{"formula": "YbAl₃B₄O₁₂", "sg": "R32, No. 155", "case": "neutral missing B atom (v_{B}) (site 2 of 2), 40-atom simulation cell", "xc": "TASK", "remark": "4f levels left out; 4f moments left out", "net spin magnetisation per cell [μ_B]": 3, "maximum atom-resolved spin moment [μ_B]": 0.852}
{"formula": "Ba₅P₄", "sg": "Cmce, No. 64", "case": "La replacing Ba (La_{Ba}) (14-fold site), 1 out of 20", "xc": "GGA-PBEsol", "net spin magnetisation per cell [μ_B]": 1, "maximum atom-resolved spin moment [μ_B]": 0.203}
{"formula": "Bi₂FeAlO₆", "sg": "R3̄, No. 148", "case": "Co replacing Fe (Co_{Fe}), 1 out of 4", "xc": "GGA-PBEsol", "remark": "not the ground state", "net spin magnetisation per cell [μ_B]": 18.99, "maximum atom-resolved spin moment [μ_B]": 3.895}
{"formula": "chalcopyrite MgSiP₂", "case": "Co replacing Mg (Co_{Mg}), 1 out of 16", "xc": "SOGGA", "net spin magnetisation per cell [μ_B]": 3, "maximum atom-resolved spin moment [μ_B]": 2.049}